DFT results

We ran PBEsol on lanthanum niobate (Cmc2₁) and found that its formation energy is -3.18 eV atom⁻¹.

When CoFe₂NiPt₂ (P4mm) is calculated with r2SCAN, the cell parameter a is 2.678 Å, the c is 10.81 Å, the theoretical density is 13.26 g cm⁻³ and the average nearest-neighbor distance ⟨dNN⟩ is 2.580 Å.